First-principles data

PBEsol run on CoPtNi6 (space group P4/mmm, tetragonal), point defect Pt_{Ni}^{×} (next to 4 Co and 8 Ni), 32 atoms per supercell finished: density of states within about 0.4 eV of the Fermi energy = 1.388 states/eV per atom, spin polarization near EF = -56.92 %, total spin moment ms of the cell = 23.22 μB, max. atomic spin moment ms = 1.796 μB
N12 run on Ba2In3Ga4Sn (space group C222, orthorhombic) finished: density of states within about 0.4 eV of the Fermi energy = 0.343 states/eV per atom
PBEsol run on YHf3N4 (space group P6_3/mmc, hexagonal), point defect Vac_{Hf}^{×} (site 2 of 2), 48 atoms per supercell finished: density of states within about 0.4 eV of the Fermi energy = 0.247 states/eV per atom
rev-vdW-DF2 run on CaPtP (space group P-6m2, hexagonal), point defect Ag_{Pt}, 12.5% Ag doping finished: density of states within about 0.4 eV of the Fermi energy = 0.400 states/eV per atom
r2SCAN+SOC run on ZrTiMo2C4 (space group P-1, triclinic), point defect Ta_{Zr}, site fraction 1/4 finished: density of states within about 0.4 eV of the Fermi energy = 0.303 states/eV per atom
r²SCAN run on ScPd14Au (space group P4/mmm, tetragonal) finished: density of states within about 0.4 eV of the Fermi energy = 1.288 states/eV per atom
HSE06 run on Nb2IrRh (space group P4/mmm, tetragonal), point defect Ni_{Rh}, 12.5% Ni doping finished: density of states within about 0.4 eV of the Fermi energy = 0.653 states/eV per atom
N12 run on FePt2Ni (space group P4/mmm, tetragonal) finished: density of states within about 0.4 eV of the Fermi energy = 1.047 states/eV per atom, spin polarization near EF = -52.20 %, max. atomic spin moment ms = 2.963 μB
r²SCAN run on ScNi7 (space group P-6m2, hexagonal) finished: density of states within about 0.4 eV of the Fermi energy = 1.069 states/eV per atom, spin polarization near EF = -67.20 %, max. atomic spin moment ms = 0.730 μB
optPBE-vdW run on Zr3Pt5 (space group P4/mmm) finished: density of states within about 0.4 eV of the Fermi energy = 0.472 states/eV per atom
r²SCAN run on Sc6TeS4 (space group C2/m) finished: density of states within about 0.4 eV of the Fermi energy = 0.572 states/eV per atom, Hill shear modulus = 51.26 GPa, VRH Young's modulus = 128.9 GPa, Poisson's ratio from the Hill-averaged bulk and shear moduli = 0.257, polycrystalline longitudinal sound velocity = 6.278 km/s, S-wave velocity of the polycrystalline material = 3.590 km/s
r²SCAN run on Zr2V3W (space group R-3m), neutral Zr vacancy, 24-atom cell finished: density of states within about 0.4 eV of the Fermi energy = 1.341 states/eV per atom
rVV10 run on Co3Pt2NiSi3 (space group P3m1, trigonal) finished: density of states within about 0.4 eV of the Fermi energy = 0.739 states/eV per atom
AM05 run on Ti2Ge (space group I4/mcm, tetragonal) finished: density of states within about 0.4 eV of the Fermi energy = 0.694 states/eV per atom
r²SCAN run on Y5NiPb3 (space group P6_3/mcm, hexagonal), point defect Y_{Ni}^{×}, 36 atoms per supercell finished: density of states within about 0.4 eV of the Fermi energy = 0.737 states/eV per atom
PBEsol run on V3Mo4 (space group R-3), Cr substituting for Mo (next to 2 Mo and 6 V), 1 in 16 finished: density of states within about 0.4 eV of the Fermi energy = 0.736 states/eV per atom
PBEsol run on MgPd2Ga (space group Fm-3m, cubic), point defect Vac_{Ga}^{×}, 32 atoms per supercell finished: density of states within about 0.4 eV of the Fermi energy = 0.417 states/eV per atom
r2SCAN+D3(BJ) run on Ti4Nb2CN5 (space group C2/m, monoclinic) finished: density of states within about 0.4 eV of the Fermi energy = 0.396 states/eV per atom
SCAN+rVV10 run on Mo2Si3C5 (space group Cm, monoclinic) finished: density of states within about 0.4 eV of the Fermi energy = 0.296 states/eV per atom
PBEsol run on dititanium nitride (space group P-3m1, trigonal), point defect Ti_{i}^{×}, 27 atoms per supercell finished: density of states within about 0.4 eV of the Fermi energy = 0.788 states/eV per atom
r²SCAN run on Sc7BiTe2Se2 (space group P1, triclinic), well-separated dopants finished: density of states within about 0.4 eV of the Fermi energy = 0.807 states/eV per atom
SOGGA run on Hf2V3Fe (space group R-3m, rhombohedral) finished: density of states within about 0.4 eV of the Fermi energy = 1.016 states/eV per atom
r2SCAN+SOC run on LaYGaAl (space group F-43m, cubic), point defect Vac_{Y}^{×}, 32 atoms per supercell finished: density of states within about 0.4 eV of the Fermi energy = 0.520 states/eV per atom
PBEsol run on Y3IrRhPtZn3 (space group P3), Pd substituting for Rh, 1 in 6 finished: density of states within about 0.4 eV of the Fermi energy = 0.554 states/eV per atom
r²SCAN run on V2WMoSi8 (space group P2/m, monoclinic), point defect Bi_{Si} (next to 1 Mo, 5 Si, 2 V and 2 W), site fraction 1/16 finished: density of states within about 0.4 eV of the Fermi energy = 0.293 states/eV per atom
HSE06 run on Nb14B13S (space group C2, monoclinic) finished: density of states within about 0.4 eV of the Fermi energy = 0.262 states/eV per atom
PBEsol run on TiP-type zirconium monophosphide finished: density of states within about 0.4 eV of the Fermi energy = 0.294 states/eV per atom
r²SCAN run on γ-MoC (space group P-6m2), In substituting for Mo, 1 in 18 finished: density of states within about 0.4 eV of the Fermi energy = 0.275 states/eV per atom
AM05 run on anti-CdI2-type dititanium oxide finished: density of states within about 0.4 eV of the Fermi energy = 0.414 states/eV per atom
PBEsol run on Fe2Al (space group I4_1/amd, tetragonal) finished: density of states within about 0.4 eV of the Fermi energy = 0.856 states/eV per atom, spin polarization near EF = -45.93 %, max. atomic spin moment ms = 2.217 μB
LDA run on Sc4SbTe3 (space group Cmmm, orthorhombic), point defect Vac_{Sc}^{×} (next to 1 Sb and 5 Te), 32 atoms per supercell finished: density of states within about 0.4 eV of the Fermi energy = 0.619 states/eV per atom
LDA run on AgTlVF6 (space group F-43m) finished: density of states within about 0.4 eV of the Fermi energy = 0.467 states/eV per atom, spin polarization near EF = 99.59 %, max. atomic spin moment ms = 1.020 μB